Calculated properties

ZnAlGaSe3Te [P1] | GGA-PBEsol | volume: 25.2 Å³/atom
SnLi₂Se₃ [Imm2] | GGA-PBEsol (remark: doubtful) | average high-frequency dielectric constant: 6.134 | static refractive index n(0) averaged over directions: 2.477
Hf₃B₄ [Immm] | r2SCAN+D3(BJ)-ATM | volume: 11.5 Å³/atom
Al₂Co₆ZrY₃ [R3m] | vdW-DF3-opt1 | N(E) within ~0.4 eV of EF: 1.012 states/eV per atom | mixing energy relative to Zr₂Co₃Al and Y₂Co₃Al in the R-3m structure: 13.59 meV per atom